Mo3S4 in No. 148, vanadium replacing Mo, sublattice concentration 1/12 by r2SCAN -> lattice constant a 9.260 Å, lattice constant c 10.90 Å, mean distance from the doped site to its 10 nearest neighbours 2.646 Å, change in volume per atom -0.079 %
Al2Pt3Sc (10-10) in No. 194, 3.7 Å thin film by r2SCAN -> density of states within about 0.2 eV of the Fermi level 0.561 states/eV per atom
Ir2Si in Pnma by r2SCAN -> density of states within about 0.4 eV of the Fermi level 0.450 states/eV per atom
Ta3V7Ge6 in P-62m, neutral Ta-on-V antisite (5-fold site), 32-atom cell, from the pure elements by r2SCAN -> formation energy -0.1 eV
Sn2S3 in P21/m, sheet, 1 layer by BEEF-vdW -> electron affinity 4.9 eV [observed: Sn2S3 (Pnma): electron affinity 3.56 eV (single crystal, 300 K, XPS and IPES)]
D022 Al3Nb in No. 139, Cd replacing Nb, 20% Cd-doped by r2SCAN -> density of states within about 0.4 eV of the Fermi level 0.316 states/eV per atom
cubic MgO2, B replacing O, 12.5% B-doped by mTASK -> net spin moment of the cell 1 μB, largest spin moment on one atom 0.331 μB
Au4LaBa3 in No. 123, neutral Au-on-La antisite, cell size N_atoms = 32 by r2SCAN+SOC -> density of states within about 0.4 eV of the Fermi level 0.710 states/eV per atom
ordered Li2Sn0.5Si0.5S3 in No. 1 by HSE06 -> energy of mixing from Li2SiS3 and Li2SnS3 in the Cc structure 2.885 meV/atom
delafossite GaAgO2 in No. 166, Ti replacing Ag, sublattice concentration 1/7 by PBEsol+SOC (remark: doubtful: the moment doesn't fit the electron count, so bands are partly filled on this k-mesh) -> net spin moment of the cell 2.273 μB, largest spin moment on one atom 1.276 μB, largest orbital moment on one atom, in size 0.017 μB
Rh5NbZr6 (001) in No. 71, 6.9 Å thin film by PBEsol -> surface energy 1.8 J/m²
orthorhombic Cr2B (010), 5.5 Å thin film by LDA (remark: doubtful: it includes the strain energy of another functional's geometry) -> surface energy 4.1 J/m²
TaZr2Ge6 in No. 21 by PBEsol -> formation energy -0.5 eV per atom
Pd2Nb in No. 71 by PET-OMAD-S (machine-learned potential) -> volume 15 Å³ per atom
TaInBaO5, film, in (110) orientation,, ~11 Å thick, indexed on the ordered crystal's axes, outermost Ba replaced by Ra by HISS -> theoretical band gap 4.9 eV
SnGeTe2 in Cm, (010) surface, 10.7 Å film by HSE06 (remark: doubtful: it includes the strain energy of another functional's geometry) -> surface energy 0.2 J/m²
GaAl2In3N5As in No. 8 by r2SCAN -> mean distance from Ga to its 3 nearest neighbours 2.065 Å, mean distance from Al to its 3 nearest neighbours 1.991 Å
In3Ga3PSb5 in Cm, neutral H interstitial, 36-atom cell, from the pure elements by rev-vdW-DF2 (remark: doubtful: it includes the strain energy of another functional's geometry) -> formation energy 1.1 eV
L12 CrPt3 in Pm-3m, (311) surface, 7.0 Å film by PBEsol (remark: doubtful: the result may have an error that comes from the set-up or the analysis) -> largest spin moment on one atom 2.965 μB
Bi4In2Ba3 (010) in No. 12, 4.9 Å thin film by r2SCAN (remark: doubtful: the gap is so narrow that the bands may be crossed or inverted) -> theoretical band gap 0.1 eV
Rh2Mn3Se8 in No. 12, Co replacing Rh, sublattice concentration 1/4 by MACE-MPA-0 (machine-learned potential) (remark: not the ground state) -> substitution energy 0.4 eV
2H-YCuO2 in P63/mmc, Pb substituting for Y, 1 in 8 by rev-vdW-DF2 (remark: doubtful) -> net spin moment of the cell 0.096 μB, largest spin moment on one atom 0.014 μB
Co3Mo in No. 139, neutral Co-on-Mo antisite, cell size N_atoms = 32 by PBEsol+DMFT -> largest lasting moment of a d shell in the paramagnet 0.798 μB, largest instantaneous moment of a d shell 1.769 μB
CdI2-type CaI2 in No. 164, 2D sheet, 1L by r2SCAN+D3(BJ) -> electron affinity 2.7 eV